When the GaAs(110) surface carrying 17.7 adsorbed hydrogen atoms per nm², with no adsorbates beforehand (A = 1.35 nm² per surface cell) is calculated with r2SCAN+rVV10 (remark: a rebuilt layer, which a real surface needn't reach; this method missed its lab check on level shifts), the highest occupied level of the slab's upper half (relative to vacuum) is -4.83 eV and the lowest unoccupied level of the slab's upper half (relative to vacuum) is -2.50 eV.

We ran HSE06-D3(BJ) on r2SCAN+rVV10 geometries on the WSe$_{2}$(1L)/In$_{2}$S$_{3}$(1L) stack (polar In$_{2}$S$_{3}$, α-In$_{2}$Se$_{3}$ prototype) (√3×√3 polar layer rotated 30° and strained to the 2×2 WSe$_{2}$ lattice, with its polarization and tetrahedrally coordinated side toward the overlayer) (remark: not checked against measurements) and found that its electrostatic potential step (vacuum above minus below) is 1.727 V.

When an ordered monolayer of the alkyne C6H10 (R-C≡CH → RCC* + ½ H2, R = butyl) on pristine (111) facet of Ir is calculated with rev-vdW-DF2 (remark: this kind of calculation missed its lab check), the packing density with the lowest energy per molecule (out of 3.93, 4.49 and 5.24) is 3.93 molecules/nm².

When chlorine substituting for carbon paired with nitrogen substituting for carbon in 4H-silicon carbide (4H polytype, charge -1, spin 1/2, on the hexagonal site of C and the hexagonal site of C, about C1 symmetry, nucleus: C with 4 Si at 1.83 to 1.89 Å, 1.83 Å from the atom with the most spin) is calculated with DD-PBE0 on HSE06 geometries, the net spin on the atom (in its Voronoi cell) is 0.032 electrons.

When antimony substituting for tantalum in hexagonal TaB$_{2}$ (tantalum diboride) [P6/mmm] is calculated with PBEsol on r2SCAN geometries (remark: not checked against measurements), the solution energy (against bulk Sb and bulk Ta) is 7.27 eV.

When wurtzite AlN with Hf on 6.25% of the cation sites and compensating vacancies on 2.08% of the cation sites ((0001) film at +2% biaxial strain, one quasi-random Al44Hf3N48 cell, lowest unconstrained path found for polarization reversal in 48 formula units) is calculated with r2SCAN+rVV10 (remark: not checked against measurements), the switching barrier is 70.2 meV per formula unit.

We ran RPBE//r2SCAN+rVV10 on the reaction N(surface) + 3/2 F2(g) → 3 F(surface) + 1/2 N2(g) on GaN(10$\bar{1}$0) terminated by one F per top Ga and one H per top N, with 6.1 N/nm² substituted by 3 F apiece (A = 0.99 nm² per surface cell) (remark: not checked against measurements) and found that its mean reaction energy (from zero up to this coverage) is -8.33 eV.

We ran HSE06 on r2SCAN geometries on a Ga atom (bonded to 5 O; 3.06 Å from the defect) at an O vacancy holding two H (charge 0; as two H on metals; the missing O was bonded to 1 In and 2 Ga; nearest metals In at 1.9 Å, Ga at 2.0 Å, Ga at 2.5 Å, Ga at 3.2 Å and Ga at 3.6 Å) in a-InGaZnO (In:Ga:Zn = 2:3:1) (remark: such values missed their lab check; a learned potential made the glass; includes a lasting rearrangement of the glass) and found that its quadrupole coupling C_Q of ⁷¹Ga is 11.3 MHz.